DFT results

Within RPBE//rev-vdW-DF2, CH3CH2CH2CH(ads) → CH3CH2CH2C(ads) + H(ads) on Al/Cu-terminated θ-CuAl2(101) (remark: not checked against measurements) is found to have a reaction energy (each species adsorbed separately) of 0.46 eV.

Within r²SCAN+rVV10//rev-vdW-DF2, the surface reaction CH3C(CH2)NCHCHNC(CH3)CH3_ads → CH3C(CH3)NCHCHN_ads + CH3CCH2_ads on NiAl(100), Al termination (remark: not checked against measurements) is found to have a reaction energy (each species adsorbed separately) of -0.02 eV.

the surface reaction Mo(PF3)4(ads) → Mo(PF3)3(ads) + PF3(ads) on Mo/N-terminated β-Mo2N(001) was studied in RPBE//rev-vdW-DF2 (remark: this method puts whole depositions too far uphill), where its reaction energy (each species adsorbed separately) equals -0.22 eV.

dmap(ads) + H2O2(ads) → Hdmap(ads) + OOH(ads) on Cu(111) (Hdmap: 1-dimethylamino-2-propanol, dmap: 1-dimethylamino-2-propoxide) was studied in optB88-vdW//rev-vdW-DF2 (remark: not checked against measurements), where its reaction energy (each species adsorbed separately) equals 0.17 eV.